Simulation summary

r2SCAN meta-GGA run on Zr2CrSi2 (C2/m) finished: ⟨V_Bader⟩(Zr) = 15.4 Å^3, ⟨V_Bader⟩(Cr) = 13.4 Å^3, ⟨V_Bader⟩(Si) = 20.5 Å^3
r2SCAN meta-GGA run on Sc3IrGa3Ge2 (P-62m) finished: ⟨V_Bader⟩(Sc) = 11.5 Å^3, ⟨V_Bader⟩(Ir) = 24.3 Å^3, ⟨V_Bader⟩(Ga) = 15.7 Å^3, ⟨V_Bader⟩(Ge) = 25.0 Å^3